DFT results

Compound & Case & Method & Remark & Result \\
\hline
uncovered (111) face of CoSi$_2$ with a terminal silicon–cobalt–silicon trilayer & O atom (bonded to C, and to Si of the surface) of intact adsorbed CF3COOH, coverage 0.91 per nm² & r2SCAN ΔSCF on r2SCAN+rVV10 geometries & its lab check passed, but had no case like this; at best metastable, as a reacted form is lower & oxygen 1s electron binding energy below the Fermi level after calibration against a single experimental peak 531.88 eV \\
surface reaction MoF$_6$(ads) + Al(ads) → MoF$_5$(ads) + AlF(ads) on Mo(110) & - & harmonic transition-state theory on optB88-vdW//rev-vdW-DF2 & the same calculation in rev-vdW-DF2 missed its lab check on barriers; the barrier may be too low, as DFT didn't follow the whole path & log10 of the reverse rate coefficient in s⁻¹ per surface site at 300 °C, for unit coverages of the reacting species -10.4 \\